Computed values

Crystal	Symmetry	Theory	Remark	ΔE$_{f}$ [eV per atom]
Al$_{2}$Ge$_{2}$O$_{7}$	C2/c, #15	revTPSS	doubtful: it includes the strain energy of another functional's geometry	-2.22